Calculated properties

| formula | functional | remark | result |
|---|---|---|---|
| P6/mmm LaCu2(10-11) on P21/c Ca3WO6(10-1) | r²SCAN+rVV10 | - | minimum atom–atom distance between film and substrate 1.98 angstrom; interface dipole Δ 0.14 eV |
| nickel diantimonide (010)/diyttrium carbide (0001) interface | r²SCAN+rVV10 | - | work of separation 2.40 J m-2; minimum atom–atom distance between film and substrate 2.96 angstrom; contact potential difference Φ(NiSb2) − Φ(Y2C) 0.57 eV |
| ErZn12 on 4H-SiC(000-1) | r²SCAN with HSE06 band edges | this method failed its lab check; 4f levels left out | barrier height ΦBn 2.75 eV; barrier height ΦBp 0.38 eV |
| P-3m1 Sb2Te(0001) on F-43m AlP(110) | r²SCAN+rVV10 | - | minimum atom–atom distance between film and substrate 2.82 angstrom; interface dipole Δ -0.39 eV |
| wurtzite-type zinc oxide (10−10)/palladium(001) interface | r²SCAN+rVV10 | this method failed a lab check: a work of adhesion's change between two substrates | work of separation 1.92 J m-2; interfacial work of adhesion (bounded above by 2γ of the metal) 1.92 J m-2; Young contact angle θY 95 deg |
| monolayer WSi2N4 supported on iridium(100) | r²SCAN+rVV10 with HSE06 band edges | this method failed a lab check: a barrier's change between two contacts, against spectra | barrier height ΦBn 1.869 eV; barrier height ΦBp 0.825 eV |
| cubic cadmium sulfide (110)/bismuth indate (010) interface | r²SCAN+rVV10 | - | work of separation 1.18 J m-2; minimum atom–atom distance between film and substrate 2.21 angstrom; interface dipole Δ 0.53 eV |
| zirconium disulfide (0001) covered by lead fluoride (111) | r²SCAN+rVV10 with HSE06 band edges | - | valence band offset Ev(PbF2) − Ev(ZrS2) -0.25 eV |